Formula, System, Theory, Remark, Result
2H-WS2 (P63/mmc) with Te on 1% of the S sites (3.7×10²⁰ cm⁻³), "bulk layered crystal, periodic array of neutral dopants, at the undoped r2SCAN+rVV10 lattice, no spin-orbit coupling", LAK on r2SCAN+rVV10 geometries, not checked against measurements, electron–dopant scattering potential (rms matrix element × cell volume) for states 0.79 Å⁻¹ apart and 0.02 eV from the band edge 4 eV Å³
"BP:Te (F-43m, [Te] = 1.3×10²¹ cm⁻³, 3.12% of the P sublattice)", "periodic array of neutral dopants, at the undoped r2SCAN lattice, no spin-orbit coupling", LAK on r2SCAN geometries, not checked against measurements, electron–dopant scattering potential (rms matrix element × cell volume) for states 0.69 Å⁻¹ apart and 0.04 eV from the band edge 17 eV Å³
SiGe (F-43m) at a substitutional Pb doping level of 3.7×10²⁰ cm⁻³ (Ge-site dopant fraction x = 1.56%), "ordered alloy, periodic array of neutral dopants, at the undoped r2SCAN lattice, no spin-orbit coupling", TASK on r2SCAN geometries, not checked against measurements, electron–dopant scattering potential (rms matrix element × cell volume) for states 0.57 Å⁻¹ apart and 0.04 eV from the band edge 2 eV Å³
ZnO (P63mc) with V on 1.39% of the Zn sites (5.9×10²⁰ cm⁻³), "periodic array of neutral dopants, at the undoped r2SCAN lattice, no spin-orbit coupling", LAK on r2SCAN geometries, not checked against measurements, electron–dopant scattering potential (rms matrix element × cell volume) for states 0.40 Å⁻¹ apart and 0.54 eV from the band edge 16 eV Å³
heavily Tl-doped In2O3 (Ia-3) with 1.56% substitution on the In sublattice (4.8×10²⁰ cm⁻³), "periodic array of neutral dopants, site beside 6 O, at the undoped r2SCAN lattice, site symmetry 2, no spin-orbit coupling", r2SCAN, "not checked against measurements; another form is close in energy, and other methods may prefer it", electron–dopant scattering potential (rms matrix element × cell volume) for states 0.54 Å⁻¹ apart and 0.99 eV from the band edge 93 eV Å³
Si-doped rutile GeO2 (P42/mnm) with 2.08% of the Ge sites substituted (7.5×10²⁰ cm⁻³), "periodic array of neutral dopants, at the undoped r2SCAN lattice, no spin-orbit coupling", r2SCAN, not checked against measurements, electron–dopant scattering potential (rms matrix element × cell volume) for states 0.62 Å⁻¹ apart and 1.07 eV from the band edge 41 eV Å³
CdTe (F-43m) at a substitutional Cl doping level of 9.0×10²⁰ cm⁻³ (Te-site dopant fraction x = 6.25%), "periodic array of neutral dopants, at the undoped r2SCAN+rVV10 lattice, no spin-orbit coupling", TASK on r2SCAN geometries, not checked against measurements, electron–dopant scattering potential (rms matrix element × cell volume) for states 0.96 Å⁻¹ apart and 1.06 eV from the band edge 88 eV Å³
anatase TiO2 (I41/amd) with Sb/(Sb+Ti) = 1.56% (4.6×10²⁰ cm⁻³), "periodic array of neutral dopants, at the undoped r2SCAN lattice, no spin-orbit coupling", TASK on r2SCAN geometries, not checked against measurements, electron–dopant scattering potential (rms matrix element × cell volume) for states 0.66 Å⁻¹ apart and 0.12 eV from the band edge 35 eV Å³